First-principles data

| compound | space group | case | theory | computed band gap [eV] |
|---|---|---|---|---|
| MgMnCu4Zn2 | P4/mmm | -3% isotropic strain within the (100) plane | PBEsol+DMFT | 0.0 |
| Mg6Co4ZnCdSi4 | Cm | in the unit cell of Mg6Ir4ZnCdSi4 | DFT (PBEsol) | 0.0 |